compound  space group  case  theory  remark  result
single-layer In2Se3 (α-In2Se3 prototype)  -  at -1% biaxial strain, in a form with sixfold metals and the middle anion off-centre, on the polar form's lattice  r2SCAN+rVV10  not checked against measurements  energy relative to the polar form -13.84 meV per 5-atom cell
ferroelectric LiTaO3  R3c  interstitial Pd  DFT-HSE06  a lower state may be missing; a charge may not be stable; the guest may have taken a host atom's site; this method missed its lab check on levels  emission width at 300 K (electron capture at charge +3) 0.82 eV